Calculated properties

We ran HSE06-D3(BJ)//r²SCAN+rVV10 on the etch step *GaCl2 + *N + HF(g) + H2O(g) → *GaCl2-F + *N-H + H2O(g) (HF splitting its H-F bond over GaCl2 and N, with H2O as the proton's relay) on GaN(0001), with three Cl for every four top Ga atoms (1.05 nm² slab cell) (remark: not checked against measurements; a higher saddle may lie on the way; other bonds change too; the polar slab has an unscreened field; the product isn't quite the equation's; the saddle covers only a later part of the step; the saddle covers only part of the step) and found that its reverse reaction barrier with the products still adsorbed is 1.29 eV.
We ran RPBE//r²SCAN+rVV10 on the etch step (*O)2SiF2 + Cl2(g) → (*O)SiClF2 + *OCl (Cl2 breaking the Si-O back bond) on hydroxylated α-quartz SiO₂(0001) (9.7 geminal silanols/nm²) (A_cell = 1.44 nm²) (remark: r2SCAN+rVV10 missed its lab check on barriers; a ligand bridges two atoms, which the equation doesn't show; a lower path may exist) and found that its reverse activation energy is 0.20 eV.
When a threefold-coordinated N with a dangling bond (bonded to three Ga) near the Al₂O₃/GaN(0001) interface (1.1 Å into the GaN from interface 2, the N face, (000-1), of GaN against Al2O3, total charge 0, reaction: N• + H2 → N-H + H) is calculated with LC-ωPBE (remark: one path at one site in one model; the released atom ends up bonded, not free; a doubtful saddle; no saddle lies above both ends; not checked against measurements), the reverse activation energy is 0.88 eV.
We ran r²SCAN+rVV10 on a (Si2Al)≡N• dangling bond near the Si₃N₄/polar Al₀.₂₅Ga₀.₇₅N interfaces (1.2 Å into the amorphous Si3N4 from interface 1, the metal face, (0001), of Al0.25Ga0.75N against Si3N4, total charge 0, reaction: N-H + H′2 → N-H′ + HH′) (remark: one path at one site in one model; an end point may not be fully relaxed; more than one step, with one saddle converged; the path dips below its end; not checked against measurements) and found that its reverse activation energy is 1.21 eV.
When a near-interface Si dangling-bond defect backed by one N and two C at nitrided SiO2 on 4H-SiC(11-20) (0.6 Å into the 4H-SiC from interface 2, total charge -1, reaction: Si-H → bare Si + H in a nearby bond) is calculated with r2SCAN (remark: one path at one site in one model; the bonds that change differ from those named; the same calculation in HSE06 missed its lab check), the reverse activation energy is 0.22 eV.
We ran r2SCAN on non-defect O atom near the interface of a-InGaZnO₄ with an a-SiO₂ overlayer (6.3 Å into the amorphous InGaZnO4 from interface 2, total charge +1, reaction: O-H → H on another O, sought towards the channel's middle) (remark: one path at one site in one model; the end is hardly a minimum; not checked against measurements) and found that its reverse activation energy is 0.03 eV and its energy of reaction (final minus initial state) is 0.09 eV.
When the reaction AsH3(g) → AsH2* + H* (dissociative adsorption) at the two atoms of one dimer (bare As and bare As) on bare c(4×4)β-reconstructed GaAs(001) surface (dimer in the middle position of its block, in-plane cell area 1.28 nm²) is calculated with HSE06-D3(BJ)//r²SCAN+rVV10 (remark: r2SCAN+rVV10 missed its lab check on barriers; other bonds change too), the reverse activation energy is 0.55 eV.
We ran r²SCAN+rVV10 on the etch step (*Ge)2(*GeH)SiF + HF(g) + H2O(g) → (*Ge)2SiF2 + *GeH2 + H2O(g) (HF breaking the Si-Ge dimer bond, with H2O as the proton's relay; Ge in place of three of the site's Si neighbours) on H-terminated Si(100)-(2×1), one H per dimer atom (1.18 nm² slab cell) (remark: this method missed its lab check on barriers; a higher saddle may lie on the way; a lower path may exist; the saddle covers only a later part of the step; the saddle covers only part of the step) and found that its reverse reaction barrier with the products still adsorbed is 1.68 eV.
When missing O atom near the interface of a SiO₂ film on Si(001) (0.0 Å into the Si from interface 1, total charge 0, reaction: Si-Si + HF → Si-F + H-Si) is calculated with HISS (remark: one path at one site in one model; an end point may not be fully relaxed; more than one step, with one saddle converged; the path dips below its end; not checked against measurements), the reverse activation energy is 1.81 eV.
When an O vacancy near the interface of HfO2/SiO2 on Si(001) (0.3 Å into the Si from interface 1, the upper (001) face of Si against SiO2, total charge 0, reaction: among the atoms of Si-Si + HCl, a step that breaks Si-Si, Hf-Cl and O-H and forms Si-H, Si-Cl and Si-H) is calculated with RPBE (remark: one path at one site in one model; a more direct path may be much lower; an end point may not be fully relaxed; more than one step, with one saddle converged; the path dips below its end; not checked against measurements), the reverse activation energy is 0.68 eV.
When the reaction O-AlMe2* + O3 → O-AlMe(CH2-OOOH)* (oxidant's insertion; following O-H* + AlMe3 → O-AlMe2* + CH4; the grafted Al is bonded to one O and one OH of the surface) on hydroxylated α-Al2O3(0001), with 15.3 bridging OH per nm² (1.37 nm² cell) is calculated with HSE06-D3(BJ)//r²SCAN+rVV10 (remark: not checked against measurements; a higher saddle may lie on the way; one determinant describes ozone poorly; other bonds change too), the reverse activation energy is 2.56 eV.
When V_O near the a-HfO₂/a-InGa₃Zn₂O₈ interface (0.2 Å into the amorphous HfO2 from interface 1, total charge +2, reaction: H in the O vacancy + H on a nearby anion → the vacancy + H2) is calculated with r2SCAN (remark: one path at one site in one model; the products have a lower arrangement; not checked against measurements), the reverse activation energy is 0.36 eV.